According to RPBE-D3//r²SCAN+rVV10, HCl adsorbed on GaN(0001), with H on three in four of the top Ga atoms (molecular adsorption, coverage 0.95 nm⁻²) (remark: not checked against measurements; the slab has an unscreened polarization field; at best metastable, as a reacted form is lower in r2SCAN+rVV10) has an adsorption energy (negative if bound) of -0.15 eV.
At the rev-vdW-DF2 level, iPrOH adsorbed on bare TiN(100) (molecular adsorption, coverage 0.86 nm⁻²) (remark: the same calculation in r2SCAN+rVV10 missed its lab check) shows an adsorption energy (negative if bound) of -0.82 eV.
According to RPBE//rev-vdW-DF2, CH₃CH(CH₃)CH₃ on Ru(101̄5) (remark: the same calculation in rev-vdW-DF2 missed its lab check) has an adsorption energy (negative if bound) of 0.19 eV and a formation energy (against CH4(g) and H2(g)) of 2.55 eV.
At the RPBE-D3//r²SCAN+rVV10 level, Me2S adsorbed on hydroxylated α-Al2O3(0001), with 15.3 bridging OH per nm² (molecular adsorption, coverage 0.73 nm⁻²) (remark: not checked against measurements) shows an adsorption energy (negative if bound) of -0.56 eV.
According to ωB97M-V//r²SCAN+rVV10, MeCHO adsorbed on hydroxylated monoclinic ZrO2(-111), with 4.5 bridging OH per nm² (molecular adsorption, coverage 0.75 nm⁻²) (remark: not checked against measurements; a bond of the surface opens) has an adsorption energy (negative if bound) of -1.32 eV.
At the r²SCAN+rVV10 level, TaCl5 adsorbed on bare Cu(111) (coverage 1.14 per nm², intact) (remark: this method missed its lab check) shows an adsorption energy (negative if bound) of -1.60 eV.
At the RPBE-D3//r²SCAN+rVV10 level, H2S adsorbed on bare β-Ga2O3(010) (coverage 0.73 per nm², intact) (remark: not checked against measurements; the surface is metastable, as it has a lower form; at best metastable, as a reacted form is lower in r2SCAN+rVV10) shows an adsorption energy (negative if bound) of -0.84 eV.
According to RPA+rSE@PBEsol//r²SCAN+rVV10, SiH4 adsorbed on hydroxylated monoclinic HfO2(-111), with 2.3 terminal OH, 2.3 bridging OH and 2.3 H2O per nm² (coverage 0.76 per nm², intact) (remark: not checked against measurements) has an adsorption energy (negative if bound) of -0.39 eV.
According to optB88-vdW//rev-vdW-DF2, Al(N(CH3)2)2(MeCp) adsorbed on Al/Sc-terminated Al3Sc(111) (remark: the same calculation in rev-vdW-DF2 missed its lab check) has an adsorption energy (negative if bound) of -2.30 eV and a formation energy (against Al(s), CH4(g), NH3(g) and H2(g)) of 7.10 eV.
According to optB88-vdW//rev-vdW-DF2, HF on Mo(110) (remark: the same calculation in rev-vdW-DF2 missed its lab check) has an adsorption energy (negative if bound) of -0.32 eV.
At the RPA@PBEsol//r²SCAN+rVV10 level, SiCl4 adsorbed on 4H-SiC(0001), with one H on each top Si atom (coverage 1.02 per nm², intact) (remark: not checked against measurements) shows an adsorption energy (negative if bound) of -0.21 eV.
At the rev-vdW-DF2//r²SCAN+rVV10 level, HNEt2 adsorbed on amorphous SiO2 with 4.1 OH per nm² (molecular adsorption, coverage 0.69 nm⁻²) (remark: the same calculation in r2SCAN+rVV10 missed its lab check; one small patch, and a learned potential made the glass; the surface is metastable, as it has a lower form; at best metastable, as a reacted form is lower in r2SCAN+rVV10) shows an adsorption energy (negative if bound) of -1.05 eV.
According to HSE06-D3//r²SCAN+rVV10, EtCOOH adsorbed on Si0.5Ge0.5(100)-(2×1), with one H on each dimer atom (coverage 0.82 per nm², intact) (remark: not checked against measurements; one random arrangement of the alloy; at best metastable, as a reacted form is lower in r2SCAN+rVV10) has an adsorption energy (negative if bound) of -0.40 eV.
According to r²SCAN+rVV10, B₂H₆ adsorbed on H-terminated Si(110), with one H on each top Si atom (molecular adsorption, coverage 0.80 nm⁻²) (remark: not checked against measurements) has an adsorption energy (negative if bound) of -0.18 eV.
At the RPBE//rev-vdW-DF2 level, C2H2 adsorbed on Al-terminated γ-TiAl(110) (remark: the same calculation in rev-vdW-DF2 missed its lab check) shows an adsorption energy (negative if bound) of -1.88 eV and a formation energy (against CH4(g) and H2(g)) of 2.65 eV.
According to r²SCAN+rVV10//rev-vdW-DF2, CH₄ adsorbed on the silicon-terminated (112) face of tetragonal MoSi₂ already covered with 14.5 oxygen atoms per square nanometer (surface cell area 1.24 nm²) (remark: the same calculation in rev-vdW-DF2 missed its lab check on clean surfaces; the surface itself rearranges; the layer has a lower arrangement that the search missed; may include a further rebuilding of the surface) has an adsorption energy (negative if bound) of -0.22 eV and a change in adsorption energy from the clean surface (positive if weaker) of -0.08 eV.